Calculated properties

Li$_7$NpO$_6$ (R3) / DFT (r2SCAN) / net magnetization: 0.14 μB per atom